First-principles data

derived from HSE06, and from the study of doping limits (r2SCAN, against HSE06's band edges) gives Cu2MgO4 in I41/a a separation of the n-type and p-type Fermi-level pinning energies of 2.71 eV. r2SCAN+rVV10 predicts that Ti₂Hf₂N₃ in C2/m, no. 12 has a magnetic moment of 0.00 μB/atom. r2SCAN predicts that Mg₂Cs₃Cl₇ in I4/mmm, no. 139 has an ion-clamped dielectric constant of 2.73. r2SCAN+D4 gives Sb₅Se₅S₂ in C2/m, no. 12 an E_f of -0.20 eV per atom. r2SCAN+rVV10 predicts that VPrO₄ in I4₁/amd, no. 141 has a depth of the in-gap state of the self-trapped hole of 0.88 eV and a self-trapping energy EST of a hole of 0.378 eV. r2SCAN predicts that L21 GaTiNi₂ has a magnetic moment of 0.00 μB/atom. r2SCAN predicts that Sr3Al2O6 in R3 has a shear modulus G of 41 GPa and a Young modulus of 107 GPa. r2SCAN+rVV10 gives ordered GeTe₀.₈₇₅S₀.₁₂₅ in R3m, no. 160 an average volume per atom of 26.6 Å³ per atom. HSE06 predicts that NbZr₃N₂ in Cmcm, no. 63 has a computed band gap of 0.00 eV. r2SCAN predicts that a CuTi₂Sb₃(001) slab in P4̄m2, no. 115 (slab: large) has an energy of adsorption of OH (r²SCAN meta-GGA) of -0.37 eV. HSE06 gives Ta₄InBi₃O₁₆ in P1, no. 1 a magnetic moment of 0.00 μB/atom. HSE06 gives SnInF₃ in Cm, no. 8 a computed minimum direct energy gap of 3.44 eV. r2SCAN predicts that Hg₃Li in P6₃/mmc, no. 194 has a shear modulus G of 7 GPa and a Young modulus of 20 GPa. r2SCAN+U+rVV10 gives SnVO4 in Cmmm a shear modulus G of 117 GPa and a Young modulus of 302 GPa. r2SCAN gives a Ga₂Pd₅Tb(114) slab in I4/mmm, no. 139 an E_ads(C) from r2SCAN of 2.771 eV, an energy of adsorption of CH₃ (r²SCAN meta-GGA) of 0.46 eV and a ΔE(C*) − ΔE(CH₃*) computed with r2SCAN of 2.31 eV. HSE06 predicts that BiLaSrBaO₆ in P1̄, no. 2 has a computed minimum direct energy gap of 3.79 eV and a computed band gap including spin-orbit coupling of 3.49 eV. r2SCAN predicts that spinel Ga₂ZnO₄ in Fd3̄m, no. 227 (remark: no self-trapped carrier was found) has an energy gain on self-trapping of an excess electron of 0.00 eV. DD-r2SCANH predicts that chalcopyrite-type BeSiP₂ has a smallest vertical gap relative to the band gap Eg, both from DD-r2SCANH of 0.00 eV. r2SCAN predicts that a CuRh₃Ti₂(110) slab in P4/mmm, no. 123 has a surface energy of 2.05 J/m2. r2SCAN gives BiNiLaO in P4/nmm, no. 129 a calculated density of 8.69 g/cm³, an energy relative to competing phases of 108 meV atom⁻¹, an atomization energy per atom of 5.15 eV per atom and a density of states at the Fermi level of 0.51 per eV per atom. r2SCAN predicts that NaRb₂H₃SeO₆ in R3, no. 146 (no spin) has a calculated density of 3.82 g/cm³ and an atomization energy per atom of 3.46 eV per atom. r2SCAN gives a Co₃P(310) slab in I4̄, no. 82 a surface energy of 1.88 J/m2. r2SCAN gives a neutral Au vacancy in ScAu2In in Fm-3m (Au-rich) a formation enthalpy of 0.80 eV. r2SCAN predicts that interstitial nickel (Niᵢ) in ordered NiGe₀.₅Si₀.₅ in P2₁/m, no. 11 has a Ni–host binding energy for a single guest atom of -0.57 eV, a volume occupied by a single inserted Ni atom of 13.5 Å³ and a change in total magnetic moment of the cell on adding one Ni atom of 0.00 μ_B.